Crystal	Symmetry	Theory	Interband imaginary permittivity ε″ at 3 eV	Interband imaginary permittivity ε″ at 5 eV
FeAu2	I4/mmm	DFT-r2SCAN	8.4	6.7